Relaxed structures from a DFT study of these cases:
- tetrakis(dimethylamido)zirconium adsorbed on a disordered RuO2 layer on Ru(0001), with 3.8 OH per nm² (a model of ruthenium's native oxide)
- the reaction O-H* + Zr(NMe2)4 → O-Zr(NMe2)3* + HNMe2 (Zr(NMe2)4 = tetrakis(dimethylamido)zirconium) on a disordered RuO2 layer on Ru(0001), with 3.8 OH per nm² (a model of ruthenium's native oxide)
- the reaction Zr(NMe2)4 → C8H23N4Zr* + H* (by C-H scission; Zr(NMe2)4 = tetrakis(dimethylamido)zirconium) on a disordered RuO2 layer on Ru(0001), with 3.8 OH per nm² (a model of ruthenium's native oxide)

They can include metastable forms and reference structures, such as a clean host or a free molecule. Learned potentials proposed many of the starting structures, and made any amorphous part.

A slab (C8H30N4O35Ru91Zr, net moment 6.2 μB), relaxed in r2SCAN+rVV10 with the first 25 atoms held:
169
Lattice="13.485 0 0 -6.7425 11.6784 0 0 0 32.5" pbc="T T F"
Ru 1.348 0.779 6
Ru 4.045 0.779 6
Ru 6.742 0.779 6
Ru 9.44 0.779 6
Ru 12.136 0.779 6
Ru 0 3.114 6
Ru 2.697 3.114 6
Ru 5.394 3.114 6
Ru 8.091 3.114 6
Ru 10.788 3.114 6
Ru -1.348 5.45 6
Ru 1.348 5.45 6
Ru 4.045 5.45 6
Ru 6.742 5.45 6
Ru 9.44 5.45 6
Ru -2.697 7.786 6
Ru 0 7.786 6
Ru 2.697 7.786 6
Ru 5.394 7.786 6
Ru 8.091 7.786 6
Ru -4.045 10.121 6
Ru -1.348 10.121 6
Ru 1.348 10.121 6
Ru 4.045 10.121 6
Ru 6.742 10.121 6
Ru 5.393 1.56 8.029
Ru 1.338 3.899 8.025
Ru 4.04 3.902 8.039
Ru 6.74 3.888 8.038
Ru 9.432 3.885 8.021
Ru -2.68 6.222 8.032
Ru -0.024 6.241 8.045
Ru 2.728 6.235 8.049
Ru -4.041 8.544 8.032
Ru -1.341 8.568 8.048
Ru 1.352 8.566 8.034
Ru 6.746 8.558 8.023
Ru -5.373 10.919 8.041
Ru -2.7 10.89 8.036
Ru 0.005 1.539 8.083
Ru 8.102 1.55 8.067
Ru 10.786 1.533 8.084
Ru 2.67 1.562 8.071
Ru -1.356 3.9 8.062
Ru 5.412 6.214 8.07
Ru 8.081 6.237 8.058
Ru 4.075 8.594 8.06
Ru 0.004 10.897 8.062
Ru 2.715 10.884 8.085
Ru 5.394 10.92 8.059
Ru 1.348 5.521 10.03
Ru 6.691 0.749 10.124
Ru 4.044 0.867 10.103
Ru 5.38 3.089 10.097
Ru 8.12 3.051 10.117
Ru 10.743 3.091 10.064
Ru -0.028 3.192 10.082
Ru 2.625 3.173 10.116
Ru 6.784 5.359 10.139
Ru 9.443 5.419 10.057
Ru -2.683 7.748 10.081
Ru 5.428 7.703 10.138
Ru -0.014 7.801 10.121
Ru 2.772 7.799 10.082
Ru 8.183 7.781 10.122
Ru 1.26 10.028 10.149
Ru -4.013 10.084 10.086
Ru -1.301 10.109 10.143
Ru 6.82 10.274 10.061
Ru 1.325 0.829 10.23
Ru 12.175 0.835 10.235
Ru 9.422 0.858 10.22
Ru -1.306 5.446 10.213
Ru 4.106 5.453 10.152
Ru 4.246 10.06 10.268
O 2.608 10.784 11.391
O 8.869 2.216 11.81
O -0.634 4.263 11.794
O -2.609 9.876 11.846
O 4.028 1.286 11.979
O 9.551 5.085 11.996
O 1.193 6.087 11.996
O 5.697 7.402 12.036
O 2.968 7.967 12.05
O 6.632 0.534 12.052
O 2.296 3.471 12.087
O 8.504 7.671 12.115
O 11.978 1.17 12.215
Ru 6.854 8.925 12.226
O 5.107 9.956 12.184
O 1.329 1.017 12.262
Ru 4.168 3.243 12.348
O 6.908 4.825 12.253
Ru -3.904 11.477 12.314
Ru 6.892 2.445 12.444
O 4.182 5.278 12.381
Ru 6.514 11.391 12.358
Ru -2.954 8.016 12.631
Ru -0.259 7.464 12.698
Ru 1.703 9.356 12.675
Ru -2.131 5.468 12.79
Ru -0.834 10.389 12.774
O -5.402 10.283 12.911
Ru 0.906 4.524 13.124
Ru 8.26 5.89 13.238
Ru 2.684 6.438 13.235
Ru 5.8 5.988 13.453
O 5.382 2.722 13.571
O -1.402 8.682 13.638
O 11.026 3.71 13.677
O -0.48 5.81 13.832
O -3.391 6.558 13.85
H 3.845 10.769 13.797
O 0.243 3.009 13.893
O 1.31 7.836 13.859
O -2.427 11.258 13.878
Ru 9.328 2.829 13.998
O 0.751 10.635 13.985
H 4.59 0.493 14.06
Ru 12.15 2.103 14.088
H 3.673 8.926 14.131
H 7.791 0.795 14.173
O 7.652 1.76 14.267
O 7.156 7.074 14.294
O 8.357 4.361 14.415
O 12.886 0.19 14.507
O 4.297 6.933 14.453
C 3.603 9.958 14.472
O 10.378 1.231 14.61
O 2.319 4.882 14.586
H 0.607 10.097 14.778
H 0.274 0.16 14.919
H 6.454 4.24 15.01
O 5.689 4.839 14.98
H 4.259 6.401 15.264
H 1.849 5.24 15.351
N 3.43 10.227 15.715
H 6.198 9.491 15.809
N -1.258 2.527 16.141
H -1.469 4.642 16.066
H 2.779 8.251 16.089
H 0.653 3.443 16.248
H 10.498 3.759 16.238
Zr 11.153 0.519 16.406
H 0.675 1.684 16.37
C -1.937 3.767 16.534
C 0.115 2.577 16.648
C 3.107 9.142 16.629
H -5.819 10.107 16.581
H 8.691 2.257 16.654
C 6.607 9.855 16.753
H 3.981 8.905 17.24
N 5.851 10.984 17.248
H 2.315 9.478 17.303
H 6.598 9.02 17.469
H -1.894 3.879 17.624
C 8.688 1.853 17.669
H 0.106 2.65 17.742
H 7.725 1.343 17.808
N 9.801 0.942 17.882
H 8.722 2.7 18.368
H 0.649 0.033 18.508
C 6.326 11.438 18.54
H 12.519 0.65 18.872
C 9.73 0.346 19.202
H 6.205 10.67 19.319
H 3.769 11.276 19.339
H 2.019 11.529 19.355
H 9.834 1.101 19.995
